Ag on Hf's site in monoclinic HfO2 (P21/c) (charge 0, spin 1/2, about C1 symmetry, nucleus: O with 1 Ag at 1.97 Å and 2 Hf at 2.09 to 2.12 Å, 2.76 Å from the atom with the most spin) was studied in hybrid DFT (HSE06), where its smallest-magnitude principal value of the ¹⁷O hyperfine tensor equals -2.65 MHz, its ¹⁷O HFC principal value A$_{ii}$ (second largest in magnitude) equals -2.87 MHz, its ¹⁷O principal hyperfine coupling constant (largest in magnitude) equals -14.4 MHz and its core-polarisation term of the isotropic ¹⁷O HFCC equals 3.11 MHz.
Within hybrid DFT (HSE06), a C-for-O substitution complexed with a La-for-Zr substitution in HZO (HfZrO$_{4}$) (Pc) (polar orthorhombic phase, Hf and Zr in alternate (001) planes, charge 0, spin 1/2, on the O site with 1 Hf and 2 Zr at a mean 2.11 Å, about C1 symmetry, nucleus: O with 2 Hf at 2.15 to 2.18 Å and 2 Zr at 2.15 to 2.36 Å, 2.55 Å from the atom with the most spin) is found to have a smallest-magnitude principal value of the ¹⁷O hyperfine tensor of -13.8 MHz, a ¹⁷O HFC principal value A$_{ii}$ (second largest in magnitude) of -14.0 MHz, a ¹⁷O principal hyperfine coupling constant (largest in magnitude) of -28.9 MHz and a core-polarisation term of the isotropic ¹⁷O HFCC of 3.77 MHz.
A C-for-Al substitution complexed with a Zn-for-Al substitution in α-aluminum oxide (R$\bar{3}$c) (charge -1, spin 1/2, about C1 symmetry, nucleus: O with 1 C at 1.40 Å and 3 Al at 1.97 to 2.12 Å, 1.4 Å from the atom with the most spin) was studied in hybrid DFT (HSE06), where its smallest-magnitude principal value of the ¹⁷O hyperfine tensor equals -2.54 MHz, its ¹⁷O HFC principal value A$_{ii}$ (second largest in magnitude) equals -5.32 MHz, its ¹⁷O principal hyperfine coupling constant (largest in magnitude) equals -41.2 MHz and its core-polarisation term of the isotropic ¹⁷O HFCC equals 7.22 MHz.
A La-for-Hf substitution complexed with a missing O atom in zircon-type hafnium silicate (charge +2, spin 1/2, about C1 symmetry, nucleus: O with 1 Si at 1.60 Å, 1 Hf at 2.13 Å and 1 La at 2.43 Å, 2.41 Å from the atom with the most spin) was studied in hybrid DFT (HSE06) (remark: the defect's images may have set the spin's place), where its smallest-magnitude principal value of the ¹⁷O hyperfine tensor equals 10.6 MHz, its ¹⁷O HFC principal value A$_{ii}$ (second largest in magnitude) equals 10.8 MHz, its ¹⁷O principal hyperfine coupling constant (largest in magnitude) equals -38.2 MHz and its core-polarisation term of the isotropic ¹⁷O HFCC equals 13.7 MHz.
Hf on Si's site next to P on Si's site in alpha-quartz SiO2 (P3221) (charge 0, spin 1/2, about C1 symmetry, nucleus: O with 1 Si at 1.62 Å and 1 P at 1.65 Å, 1.65 Å from the atom with the most spin) was studied in hybrid DFT (HSE06) (remark: this charge is never the stable one), where its smallest-magnitude principal value of the ¹⁷O hyperfine tensor equals -155 MHz, its ¹⁷O HFC principal value A$_{ii}$ (second largest in magnitude) equals -156 MHz, its ¹⁷O principal hyperfine coupling constant (largest in magnitude) equals -220 MHz and its core-polarisation term of the isotropic ¹⁷O HFCC equals 14.7 MHz.
Within hybrid DFT (HSE06), an Y-for-Zr substitution in m-zirconium dioxide (charge 0, spin 1/2, about C1 symmetry, nucleus: O with 3 Zr at 2.06 to 2.18 Å, 2.68 Å from the atom with the most spin) (remark: a lower, rearranged state exists) is found to have a smallest-magnitude principal value of the ¹⁷O hyperfine tensor of 0.56 MHz, a ¹⁷O HFC principal value A$_{ii}$ (second largest in magnitude) of 0.72 MHz, a ¹⁷O principal hyperfine coupling constant (largest in magnitude) of -30.9 MHz and a core-polarisation term of the isotropic ¹⁷O HFCC of 8.89 MHz.